Calculated properties

With DFT (PBEsol), we obtain for Mg5SnS5Se [Pm, monoclinic] an average nearest-neighbor distance at the 6-coordinate Mg site of 2.645 Å.
With DFT (PBEsol), we obtain for SrMg4O5 [C2/m] an average nearest-neighbor distance at the 6-coordinate Mg site of 2.196 Å.
With hybrid DFT (HSE06), we obtain for Mg2Pd2TeSeO12 [C2] an average nearest-neighbor distance at the 6-coordinate Mg site of 2.157 Å.
Calculations on Mg2MoO5 [C2, monoclinic] with hybrid DFT (HSE06) yield an average nearest-neighbor distance at the 6-coordinate Mg site of 2.160 Å.